Calculated properties

r2SCAN gives N₄Si₃ (P31c) (α-Si₃N₄-type, uniaxial-stress tension in the [0001] direction, remaining stresses relaxed) (remark: on a k-mesh that may miss the band edges) a computed Eg at 12.5% strain in tension of 4.18 eV, a computed Eg at 15% strain in tension of 3.79 eV, a computed Eg at 17.5% strain in tension of 3.41 eV, a computed Eg at 20% strain in tension of 3.05 eV, a computed Eg at 22.5% strain in tension of 2.73 eV and a computed Eg at 25% strain in tension of 2.42 eV. PBEsol gives rock-salt MgO with 1 B for Mg and 1 Li for Mg in 16 formula units (lowest arrangement found, stress-free, space group Cm) (remark: not checked against measurements) a lowest Γ-point optical phonon frequency (32-atom cell, no LO-TO splitting) of 185 cm-1 and a maximum zone-center optical frequency ω_max for the 32-atom cell excluding LO-TO splitting of 1184 cm-1. LAK with a full core hole on r²SCAN geometries predicts that an O atom (neighbours Ga at 1.88 Å (which has 4 O), In at 2.08 Å (5 O), Zn at 2.16 Å (4 O), In at 2.28 Å (6 O); 2.06 Å from the defect) at an O vacancy (charge +2; the missing O was bonded to 1 In, 1 Ga and 1 Zn; nearest metals Zn at 1.8 Å, Ga at 2.0 Å, In at 2.6 Å, In at 3.3 Å and In at 3.4 Å) in non-crystalline In–Ga–Zn oxide with [In]:[Ga]:[Zn] = 3:1:2 (1 eV broadening, energies calibrated against the measured ZnO peak) (remark: not checked against measurements; a learned potential made the glass; the structure isn't a minimum in HSE06) has an O K-edge absorption intensity at the top of peak 1 of 3 (as a cross section) of 1.02 Mb, an O K-edge absorption cross section at the 2nd of 3 peaks of 0.64 Mb and a maximum cross-section of the 3rd of 3 peaks in the O K-edge absorption spectrum of 0.76 Mb. dielectric-dependent range-separated hybrid r²SCAN predicts that Cl on Se's site beside a vacancy of Se in the same plane in free-standing monolayer 2H-MoSe2 has a ground-state charge for electron chemical potential at midgap of 0.00 e, an upper end of the range of stable charges of 1 e and a smallest stable q (signed) of -1 e. optB88-vdW//rev-vdW-DF2 predicts that the reaction SiH2Cl2* → SiHCl2* + H* on Co/Si-terminated CoSi(100) precovered with 3.2 Me-amd per nm² (1.56 nm² cell, Me-amd: N,N'-dimethylacetamidinate) (remark: the same calculation in rev-vdW-DF2 missed its lab check on clean surfaces' barriers; it may split as it lands; the layer has a lower arrangement that the search missed; only an estimate, as no saddle converged) has an activation energy (Ea) relative to the adsorbed reactant state of 0.12 eV. r²SCAN+rVV10 with HSE06 band edges predicts that As on Al's site in GaAlSb2 (P-4m2) (an ordered alloy, with the pure elements as reservoirs) (remark: not checked against measurements) has a midgap formation energy of 1.76 eV and an energetically most favorable charge state, Fermi level halfway between VBM and CBM of 1 e. r2SCAN predicts that a Zn atom (bonded to 4 O; 3.91 Å from the defect) at an O vacancy holding one H (charge +1; as H on metal; the missing O was bonded to 4 Zn; nearest metals Zn at 1.6 Å, Zn at 2.0 Å, Zn at 2.1 Å, Zn at 2.9 Å and Zn at 3.5 Å) in amorphous oxide of Ga and Zn in the atomic ratio 1:5 (remark: not checked against measurements; a learned potential made the glass; without the cell's charged background, about 0.2 eV higher per unit of positive charge; with the core hole its sign may differ) has an initial-state Zn 1s core-level binding energy shift relative to the Zn average in the defect-free film of 0.05 eV and an initial-state chemical shift of the Zn 1s XPS binding energy from the same atom's defect-free value of 0.17 eV. G0W0@ωB97X-D3(BJ)//ωB97X-D3(BJ) predicts that gaseous SeF6 (name: selenium hexafluoride) has an ionization energy of occupied level 1, counted from the highest, degenerate levels grouped of 16.1 eV, an ionization energy of occupied level 2, counted from the highest, degenerate levels grouped of 17.0 eV, an ionization energy of occupied level 3, counted from the highest, degenerate levels grouped of 17.6 eV and an ionization energy of occupied level 4, counted from the highest, degenerate levels grouped of 18.8 eV.